Computed values

Q: What does GFN1-xTB (tight binding) give for B5N4P in No. 82?
A: The me* is 0.75 m0.

Q: What does AM05 give for B20 AlPt?
A: The N(E) within ~0.2 eV of EF is 0.218 states/eV per atom.

Task: estimate the PET-MAD-S 1.6 (machine-learned potential) result for Ga3Pt2Y in No. 191.
Answer: cell volume per atom 17.5 Å³/atom

Q: What does r2SCAN meta-GGA give for Cu3O4Sr in No. 65 (uniaxially strained by -1.5% along [010], zero transverse strain)?
A: The magnetization M is 0.12 μB/atom.

Q: What does DFT (PBEsol) give for BiLi2O4Tl in No. 121?
A: The ε(0) is 23.6.

Q: What does GFN1-xTB (tight binding) give for In4N3Sb in R3m (remark: doubtful: this method may have relaxed the cell to another structure than the given one; without LO-TO splitting)?
A: The highest-frequency Γ mode without LO–TO splitting is 467 cm-1.

Task: estimate the vdW-DF-C09 result for ordered Sr0.5Ca0.5O in No. 166.
Answer: min. optical phonon freq. at Γ (imag. as negative) 148.6 cm-1

Q: What does DFT (PBEsol) give for ordered GaSb0.75P0.25 in No. 215 (under uniaxial strain of -3% in the [111] direction)?
A: The cell volume per atom is 25.8 Å³/atom.